Simulation summary

Task: estimate the r2SCAN + spin-orbit coupling result for monoclinic KBiP4O12 (P2_1/c).
Answer: valence spin splitting 0.00 meV, valence spin splitting coefficient α 0.00 eV Å, conduction spin splitting 0.00 meV and conduction spin splitting coefficient α 0.00 eV Å

Task: estimate the r2SCAN meta-GGA result for orthorhombic Y2TiO5 (Pnma).
Answer: electrons per atom (filled shells, Y 4d) 1.1, band centre from the valence band top (filled shells, Y 4d) -2.37 eV, electrons per atom (filled shells, Ti 3d) 2.0, band centre from the valence band top (filled shells, Ti 3d) -2.99 eV, electrons per atom (filled shells, O 2p) 4.9 and band centre from the valence band top (filled shells, O 2p) -1.90 eV

Q: What does r2SCAN meta-GGA give for orthorhombic Be2AmSi2O7 (Pmn2_1)?
A: The magnetisation is 0.64 T.

Q: What does r2SCAN+rVV10 give for monoclinic C7H5BrO2 (P2_1/c)?
A: The energy above hull is 215 meV/atom, the cohesive energy is 5.14 eV/atom and the density is 1.98 g/cm³.

Task: estimate the r2SCAN+rVV10 result for C12H10Cl2N2 (P-1).
Answer: mean Bader basin volume (C) 8.7 Å³, mean Bader basin volume (H) 6.3 Å³, mean Bader basin volume (N) 16.1 Å³ and mean Bader basin volume (Cl) 28.2 Å³

Task: estimate the r2SCAN meta-GGA result for triclinic Ca-Au-Sn compound CaAu6Sn (P-1).
Answer: plasma frequency 5.39 eV, rms Fermi velocity 8.51 ×10⁵ m/s, resistivity times mean free path 15.1 ×10⁻¹⁶ Ω m², lowest plasma frequency 4.46 eV, highest plasma frequency 6.05 eV and resistivity times mean free path along best axis 12.1 ×10⁻¹⁶ Ω m²

Q: What does r2SCAN+rVV10 give for tetragonal Rb2NpS2Cl2 (I4/mmm)?
A: The nearest neighbours (Np–S) is 2.61 Å, the nearest neighbours (Np–Cl) is 2.74 Å and the nearest neighbours (Rb–Cl) is 3.25 Å.

Q: What does r2SCAN meta-GGA give for cubic Hf-Pt-Au compound Hf6PtAu (Pm-3)?
A: The mean Bader basin volume (Hf) is 17.0 Å³, the mean Bader basin volume (Pt) is 28.7 Å³ and the mean Bader basin volume (Au) is 27.7 Å³.

Q: What does r2SCAN+rVV10 give for orthorhombic gallium aluminum bromide Ga3AlBr6 (Cmc2_1)?
A: The volume is 31.9 Å³ per atom.

Task: estimate the r2SCAN meta-GGA result for IrPS (Pca21).
Answer: mean Bader charge (Ir) 0.19 e, mean Bader charge (P) 0.36 e and mean Bader charge (S) -0.54 e

Task: estimate the r2SCAN meta-GGA result for trigonal La3CO2 (P-3m1).
Answer: volume 18.7 Å³ per atom

Task: estimate the r2SCAN meta-GGA result for monoclinic InMoO4F (C2/m).
Answer: hole mass (along b) 3.5 m_e, hole mass (at 11° from c) 7.3 m_e and hole mass (at 11° from the normal to the bc plane) 8.3 m_e

Q: What does r2SCAN+rVV10 give for monoclinic C10H14GeN6O4 (C2/c)?
A: The electron density of states mass is 5.7 m_e, the effective density of conduction states at 300 K is 3.4e+20 per cm³, the distance to the next conduction band is 0.07 eV, the hole mass is 7.2 m_e, the hole density of states mass is 9.5 m_e and the effective density of valence states at 300 K is 7.3e+20 per cm³.

Task: estimate the r2SCAN meta-GGA result for Ba4ZnPu3O12 (P-1).
Answer: net magnetic moment 0.00 μB per atom

Q: What does r2SCAN meta-GGA give for tetragonal Zr-Pd compound Zr9Pd11 (I4/m)?
A: The unscreened plasma energy of free electrons is 2.32 eV, the lowest plasmon is 12.16 eV, the plasmonic quality −ε1/ε2 at 633 nm is 0.08, the sunlight absorbed by an opaque piece is 44 %, the daylight through a 10 nm film is 34 % and the width of hyperbolic range is 0.00 eV.

Task: estimate the r2SCAN+rVV10 result for triclinic C10H10Cl2N2Si (P-1).
Answer: hole mass (at 14° from [111]) 8.4 m_e, hole mass (at 27° from [11−1]) 14 m_e and hole mass (at 15° from the normal to the ac plane) 32 m_e